Calculated properties

We ran SOGGA11-X on Rb3KI4 (space group Cmmm) and found that its theoretical smallest valence-to-conduction band gap at the same k-point is 6.147 eV.
We ran HSE06 on GaAl2P3 (space group Imm2) and found that its theoretical smallest valence-to-conduction band gap at the same k-point is 2.631 eV.
We ran GW (G₀W₀@r2SCAN) on Mg2GeZnO4 (space group Pmm2) and found that its theoretical smallest valence-to-conduction band gap at the same k-point is 3.727 eV.
We ran HSE06 on Sn2SiGe2 (space group R3m) (remark: doubtful) and found that its theoretical smallest valence-to-conduction band gap at the same k-point is 0.210 eV.
When MgPbC4N4S4 (space group I-4) (on the lattice of MgHgC4N4S4) is calculated with GW (G₀W₀@HSE06), the theoretical smallest valence-to-conduction band gap at the same k-point is 4.482 eV.
We ran HSE06 on Al5P4As (space group I-4) (P = 1 GPa) and found that its theoretical smallest valence-to-conduction band gap at the same k-point is 2.656 eV.
In the lab, unstrained SiC (3C, F-43m) shows a smallest direct gap of 5.8 eV (X5v-X1c critical point transition, assigned with band calculation, reflectivity). We ran HSE06 on moissanite-6H (SiC) (biaxially strained by +2.4% in the (0001) plane, cell otherwise fixed) and found that its theoretical smallest valence-to-conduction band gap at the same k-point is 4.125 eV.
When K2SnGeTe4 (space group Fmm2) is calculated with TPSSh, the theoretical smallest valence-to-conduction band gap at the same k-point is 0.925 eV.
We ran LDA+U on Sn3ZnO4 (space group Amm2) and found that its theoretical smallest valence-to-conduction band gap at the same k-point is 1.929 eV.
When Cs2NaAsCl6 (space group Fm-3m) is calculated with r2SCAN, the theoretical smallest valence-to-conduction band gap at the same k-point is 3.549 eV.
When α-Li2O is calculated with LDA, the theoretical smallest valence-to-conduction band gap at the same k-point is 5.916 eV.
We ran HSE06 on ScAlCO (space group P6_3mc) (under uniaxial strain of +0.8% in the [1-100] direction) and found that its theoretical smallest valence-to-conduction band gap at the same k-point is 3.417 eV.
When RbSnAlF6 (space group P1) is calculated with HSE06, the theoretical smallest valence-to-conduction band gap at the same k-point is 6.188 eV and the harmonic average of the effective mass of holes over crystal directions is 1.998 m_e.
When Cs3RbSe2 (space group P-4m2) (on the lattice of Cs3RbTe2) is calculated with RS-DDH+SOC, the theoretical smallest valence-to-conduction band gap at the same k-point is 3.234 eV.
When InGa2As3 (space group Imm2) is calculated with HSE06, the theoretical smallest valence-to-conduction band gap at the same k-point is 0.942 eV.
We ran HSE06 on Rb2I2BrCl (space group Cm) (under +3.38% shear between [001] and [010]) and found that its theoretical smallest valence-to-conduction band gap at the same k-point is 3.013 eV.